r²SCAN+rVV10 gives the etch step *NiCl + *Cl → NiCl2(g) (the Ni is an adatom, and takes Cl from the terrace) on Ni(111) with 4.8 Cl per nm² on its terrace (0.83 nm² cell) (remark: the saddle may be that of another motion) a r(Ni-Cl) at the TS, bond formed of 3.51 Å, a Ni-Cl distance at the transition state, a bond that the reaction breaks, shorter of two of 2.25 Å, a Ni-Cl interatomic distance at the saddle point, longer of two bonds the reaction breaks of 2.89 Å and a lower bound on the imaginary-mode wavenumber of the transition state of 85 cm^-1.